DFT results

compound & space group & method & result & observed \\
\hline
Be3MgTe4 & P-43m & DFT (PBEsol) & average high-frequency dielectric constant 7.080; static refractive index n(0) averaged over directions 2.661; birefringence (n_e − n_o) 0.000 & - \\
GaCuCl4 & I-4 & DFT (LDA) & average high-frequency dielectric constant 3.403; static refractive index n(0) averaged over directions 1.845; birefringence (n_e − n_o) 0.082 & - \\
rock-salt AgBr & Fm-3m & DFT (LDA) & average high-frequency dielectric constant 6.930; static refractive index n(0) averaged over directions 2.632; birefringence (n_e − n_o) 0.000 & electronic permittivity = 4.62 (298 K), refractive index = 2.2 (at 10000 nm) \\
V2Mg3O8 & Cmce & r2SCAN+D3(BJ) & average high-frequency dielectric constant 3.559; static refractive index n(0) averaged over directions 1.887 & - \\